compound & symmetry & case & functional & remark & result & experimental value \\
\hline
Lu$_{3}$ScB$_{8}$ & No. 191 & - & HSE & - & cell volume per atom 10.9 A^3/atom & - \\
Ti$_{3}$Co$_{2}$Cu & No. 164 & - & HSE & doubtful & magnetic moment per atom 0.15 Bohr magnetons per atom & - \\
Pt$_{2}$CuIn & No. 47 & - & GGA-PBEsol & - & intrinsic resistivity at 300 K 4.1 micro-ohm cm & - \\
NaLuTe$_{2}$ & No. 166 & - & LDA+SOC & doubtful: it includes the strain energy of another functional's geometry & E$_{f}$ -1.21 eV per atom & - \\
Ga2AlBSb4 & P3m1 & -2% biaxial strain in the (0001) plane & GGA-PBEsol & - & cell volume per atom 25.1 A^3/atom & - \\
SrPbV$_{2}$O$_{8}$ & No. 147 & - & r²SCAN & - & theoretical density 4.618 g cm⁻³; average nearest-neighbor distance ⟨d$_{NN}$⟩ 1.811 Å; lattice parameter a 5.545 Å; c 7.086 Å; average distance from the Pb site to its 6 nearest neighbors 2.137 Å & - \\
Bi2GeO5 & Cmc21 & +2% biaxial strain in the (001) plane & HISS & - & calculated energy gap 4.49 eV & Bi2GeO5 (orthorhombic, Cmc21): optical gap 3.35 eV (powder, nanostructure, from absorption edge near 370 nm, nanosheet microflowers, UV-vis diffuse reflectance) \\
ScAgSSe & R3m & - & vdW-DF-cx & - & hole effective mass m$_{h}$* harmonically averaged over directions 0.385 m₀ & - \\
TiTa$_{2}$Nb$_{3}$N$_{6}$ & No. 156 & - & GGA-PBEsol & - & intrinsic resistivity at 300 K 38.0 micro-ohm cm & - \\
Ga$_{4}$AlP$_{5}$ & No. 44 & keeping the Ga$_{4}$AlAs$_{5}$ lattice & r2SCAN0 & - & calculated minimum direct band gap 2.872 eV & - \\
CsYCdI$_{6}$ & No. 149 & - & r2SCAN+SOC & - & calculated energy gap 2.67 eV & - \\
Cu$_{2}$Rh$_{3}$Al$_{5}$ & No. 123 & - & MACE-MPA-0 (machine-learned potential) & - & K$_{0}$ 162 GPa & - \\
Ag$_{2}$In & No. 160 & - & DFT-LDA & - & E$_{f}$ 0.02 eV per atom & - \\
Mg2AuAg & Fm-3m & - & r2SCAN+SOC & - & electronic DOS in a window of about ±0.2 eV centered on the Fermi energy 0.259 states/eV per atom; mean Fermi velocity ⟨v$_{F}$⟩ 12.77 10⁵ m/s & - \\
NaHS & I4/m & +2.4% biaxial strain in the (001) plane & DFT-LDA & - & E$_{strain}$ 3.704 meV/atom; half-trace of the in-plane stress tensor (compression negative) 1.417 GPa & - \\
Sn$_{2}$Si$_{2}$CGe$_{3}$ & No. 38 & - & GGA-PBEsol & - & aggregate shear-wave velocity V$_{S}$ 2.650 km s⁻¹; Θ$_{D}$ (elastic) 317.6 K & - \\
Ag$_{4}$SnSb & No. 99 & - & HSE & - & calculated energy gap 0.00 eV & - \\
LiCuHfBr6 & R3 & +2.25% shear strain between [1-100] and [0001] & optB88-vdW & - & E$_{strain}$ 0.418 meV/atom; shear stress τ 0.130 GPa & - \\
alpha-RuP$_{4}$ & No. 14 & - & DFT-LDA & - & softest optical mode frequency at q = 0 (negative if unstable) 187.8 cm⁻¹ & - \\
TiAuIn & F-43m & +1% biaxial strain in the (001) plane & r²SCAN & - & E$_{strain}$ 1.779 meV/atom; half-trace of the in-plane stress tensor (compression negative) 1.463 GPa & - \\
Nb$_{2}$PdNiZn$_{2}$In$_{2}$ & No. 115 & - & r2SCAN+rVV10 & - & E$_{f}$ -0.05 eV per atom & - \\
Hf2NbZn & P4/mmm & - & PET-OMAD-S (machine-learned potential) & - & softest optical mode frequency at q = 0 (negative if unstable) 85.16 cm⁻¹ & - \\
SrW$_{2}$O$_{6}$ & No. 12 & biaxially strained by -1.5% in the (001) plane & r²SCAN & - & cell volume per atom 13.8 A^3/atom & - \\
GeSi6C & P3m1 & +1.5% biaxial strain in the (0001) plane & SG4 & - & softest optical mode frequency at q = 0 (negative if unstable) 53.11 cm⁻¹ & - \\